Computed values

EtSH adsorbed on AlN(10-10), with one OH on each top Al and one H on each top N, molecularly adsorbed at 1.08 per nm² by HSE06-D3//r2SCAN+rVV10 (remark: not checked against measurements; the surface is metastable, as it has a lower form) -> ΔE_ads (negative means binding) -0.51 eV
one carbon atom introduced into the amorphous Ir45Ta55 structure, average over simulation cells, zero-point energy not included by RPBE on rescaled r2SCAN geometries (remark: not checked against measurements; a learned potential made the glass) -> solution energy at the most stable site per atom, relative to diamond -1.36 eV
bare Au(111), ordered monolayer of the thiol C11H24OS (R-SH → RS* + ½ H2, R = 11-hydroxyundecyl), 5.49 molecules per nm², 2 per cell by BEEF-vdW on rev-vdW-DF2 geometries (remark: this kind of calculation missed its lab check; without the metal adatoms that real thiolates bind; such changes were mostly too negative; without the herringbone reconstruction) -> overlayer-induced change in work function ΔW -0.64 eV
4H-carborundum, B incorporated on the Si sublattice paired with Mg incorporated on the Si sublattice, 4H polytype, charge +1, spin 1, on the quasi-cubic site of Si and the quasi-cubic site of Si, about C1 symmetry, nucleus: C with 3 Si at 1.86 to 1.87 Å and 1 Mg at 2.19 Å, 3.37 Å from the atom with the most spin by HSE -> A_iso(¹³C) 23.4 MHz, ¹³C anisotropic hyperfine parameter b (A∥ = a + 2b) 20.3 MHz, Voronoi spin population of the atom 0.436 electrons, site-projected net spin of s character (PAW sphere) 0.014 electrons, l = 1 component of the spin population in the atom's PAW sphere 0.234 electrons
an extra W atom in amorphous GeSe, charge +4, Fermi level at mid-gap, mean over cells' lowest sites by DD-PBE0 on r2SCAN geometries (remark: not checked against measurements; a learned potential made the glass) -> solution energy relative to a free tungsten atom -5.55 eV
hydroxylated α-Al2O3(0001) with surface densities of 5.1 nm⁻² terminal OH and 5.1 nm⁻² bridging OH, etch step *Al + *OH + HCl(g) → *Al-Cl + H2O(g) (HCl turning OH into H2O), simulation cell of 1.37 nm² by transition-state theory on r2SCAN+rVV10 (remark: not checked against measurements; a barrierless path may exist; a higher saddle may lie on the way; the products lie above the transition state; the saddle covers only a later part of the step) -> log (base 10) of the forward rate constant in 1/s at 25 °C, with the barrier measured from the start of the path 10.9, log (base 10) of the forward rate constant in 1/s at 250 °C, with the barrier measured from the start of the path 11.6, log (base 10) of the forward rate constant in 1/s at 600 °C, with the barrier measured from the start of the path 11.9
rhombohedral moly disulfide, I incorporated on the S sublattice, at the 3a Wyckoff position, CN = 3 (Mo), d_avg = 2.40 Å, Δμ_i = 0 for all exchanged species, referenced to the pure elements by r2SCAN+rVV10 with HSE06 band edges (remark: not converged with the cell's size; not checked against measurements) -> formation energy ΔE_f with the Fermi level at the center of the bandgap 2.28 eV, lowest-formation-energy charge state at midgap 1 e
gas-phase dissociation Ti(OMe)4(SMe2) → Ti(OMe)3(SMe2) + OCH3 by r2SCAN-D4//ωB97X-D3(BJ) (remark: not checked against measurements) -> BDE(0 K) 4.07 eV
solution-phase equilibrium C2H5NO2 + [TiO(H2O)5]²⁺ ⇌ [Ti(C2H4NO2)(OH)(H2O)3]²⁺ + 2 H2O (solvent: water), ligand, in any protonation state: acetohydroxamate by ωB97M-V/C-PCM//B3LYP-D4 with no outer waters (remark: not checked against measurements, and ωB97M-V/SMD's mean absolute error on binding constants is 9.3 log units) -> log K at 25 °C 4.8
the gas-phase dissociation ZnH(NiPr2)⁺ → ZnH + NiPr2⁺ (rearranged) by ωB97M-V//ωB97X-D3(BJ) (remark: not checked against measurements) -> dissociation energy D_0 0.47 eV
reaction Hf(NH3)Cp2Cl2* → Hf(NH2)Cp2Cl2* + H* on Hf/N-terminated HfN(100) by rev-vdW-DF2 (remark: this method missed its lab check; the barrier may be far too high, as the path may not begin at the reactant's lowest pose; only an estimate, as no saddle converged) -> activation energy from the adsorbed reactant 0.49 eV
zinc-blende-type ZnO alloyed with Y, with cation-site fractions of 4.17% Y and 2.08% compensating vacancies, zero external stress, random alloy modelled by one Zn45Y2O48 SQS by GGA-PBEsol (remark: not checked against measurements) -> a-axis lattice parameter 4.558 angstrom
gaseous V(NMe2)3, name: tris(dimethylamido)vanadium by G0W0@ωB97X-D3(BJ)//ωB97X-D3(BJ) (remark: not checked against measurements) -> ionization energy of occupied level 7, counted from the highest, degenerate levels grouped 8.5 eV, ionization energy of occupied level 8, counted from the highest, degenerate levels grouped 8.5 eV, ionization energy of occupied level 9, counted from the highest, degenerate levels grouped 10.7 eV, ionization energy of occupied level 10, counted from the highest, degenerate levels grouped 11.1 eV, ionization energy of occupied level 11, counted from the highest, degenerate levels grouped 11.2 eV, ionization energy of occupied level 12, counted from the highest, degenerate levels grouped 12.8 eV
gas-phase ion-pair formation e⁻ + SeMePh → SePh⁻ + CH3⁺ + e⁻ by r2SCAN-D4//ωB97X-D3(BJ) (remark: not checked against measurements) -> thermochemical threshold E_th(0 K) 10.26 eV
cubic indium monophosphide (F-43m, No. 216), Si incorporated on the In sublattice paired with a P vacancy, charge +1, spin 1/2, about Cs symmetry, nucleus: In with 4 P at 2.54 to 2.60 Å, 4.02 Å from the atom with the most spin by PBEsol on HSE06 geometries -> Voronoi spin population of the atom 0.027 electrons
Zr diffusion along the coincidence interface of Cu(001) with TiN(001), matched at 13:9 surface cells, rotated by 33.7°, TiN strained by 1.5% and 1.5% by RPBE (remark: the same calculation in r2SCAN missed its lab check; an idealized interface; may depend on the cell's width) -> activation energy in the easiest direction minus the bulk value 0.22 eV, difference between grain-boundary and bulk activation energies plus segregation energy (lowest-barrier direction) -1.11 eV
amorphous multicomponent oxide with In, Ga and Zn cations in a mole ratio of 2:1:3, O atom (bonded to 4 Zn; 3.95 Å from the defect) at interstitial H (charge +1; as a hydroxyl; nearest metals Zn at 2.4 Å, In at 2.7 Å, In at 2.7 Å, Zn at 2.9 Å and Zn at 3.0 Å) by r²SCAN (remark: such values missed their lab check; a learned potential made the glass) -> nuclear quadrupole coupling constant C_Q of ¹⁷O 1.73 MHz, η_Q 0.61
wurtzite gallium mononitride (P6_3mc, No. 186), In incorporated on the Ga sublattice paired with Mn incorporated on the Ga sublattice, charge +2, spin 1, about C1 symmetry, nucleus: In with 4 N at 2.08 to 2.18 Å, part of the defect, 3.25 Å from the atom with the most spin by r2SCAN on HSE06 geometries (remark: the isotropic part lacks core polarization) -> ¹¹⁵In isotropic hyperfine constant 45.1 MHz, anisotropic ¹¹⁵In hyperfine interaction constant b (A∥ = a + 2b) 3.59 MHz
Ir(acac)(CO)2* → Ir(acac)(CO)* + CO* on Ir(211) with 4.4 Al per nm² preadsorbed, 1.82 nm² cell, acac: acetylacetonate by r2SCAN+rVV10//rev-vdW-DF2 (remark: the same calculation in rev-vdW-DF2 missed its lab check on clean surfaces' barriers; an adsorbed state may be short-lived; only an estimate, as no saddle converged) -> activation energy from the adsorbed reactant 0.93 eV
molybdenum (Im-3m, No. 229), brittle cleavage along a (100) sheet of Mg solutes occupying Mo lattice sites, Γ_Mg = 2.52 nm⁻² (1 per 4 primitive 2D cells), cell charge q = 0, cut between atomic planes spaced by 1.58 Å, post-cleavage state with Mg on the geometry-optimized surface by r²SCAN (remark: r2SCAN probably overstates the clean faces' magnetism) -> vacuum work function (of the face with Mg) 3.67 eV
solid Tb(C5H4SiMe3)3 (C5H4SiMe3 has SMILES C[Si](C)(C)c1cc[cH-]c1), molecular crystal, orthorhombic, Pbca, Z = 8 by PBE0-D4//rev-vdW-DF2 (remark: the same calculation in rev-vdW-DF2 missed its lab check on differences between like compounds) -> electronic energy change on sublimation (no vibrational terms) 133.7 kJ/mol, molar enthalpy of sublimation at T = 298 K, taken as the electronic sublimation energy minus 2RT 128.7 kJ/mol, D4 contribution to ΔE_sub (static) 154.7 kJ/mol
one C guest atom on suspended monolayer graphene with a V_2 vacancy in which the 4 rim carbons are replaced by N by HSE06-D3(BJ) on r2SCAN+rVV10 geometries (remark: r2SCAN+rVV10 missed the one such barrier measured; only between two bound sites, not for getting free; leaving the opening costs more; changing places with one of the sheet's atoms may be far easier; partly strain, at r2SCAN+rVV10's lattice constant) -> E_a for sheet penetration from the landing site 0.03 eV
dissociation of Co(CO)3(NO)* into Co(CO)3* and NO* on the Si-terminated CoSi2(111) slab precovered by CH3 at 5.4 per nm², in-plane cell area 1.12 nm² by rev-vdW-DF2 (remark: the surface itself rearranges) -> Co–N distance in the transition state, breaking bond 2.66 angstrom, magnitude of the imaginary frequency at the transition state in the rigid-slab approximation 46 cm⁻¹, q_Bader(ads) at the TS -1.85 e, change in forward activation energy on including zero-point energy -0.02 eV
thermal ALD of TaN on N-terminated ε-TaN(10-11) by sequential exposure to TaI5 and (CH3)2NNH2, doses: 10 Pa for 2 s then 100 Pa for 10 s, with 5 s purges by a mean-field microkinetic model on RPBE//rev-vdW-DF2 (worse than guessing on published processes) (remark: this model missed its lab check; the model lacks some of a nitride's states, so a lack of growth may be false; no growth of TaN; that may be false, as this functional puts deposition too far uphill) -> net GPC (N, 100 °C) 0.00 atoms/nm², net GPC (Ta, 100 °C) 0.00 atoms/nm²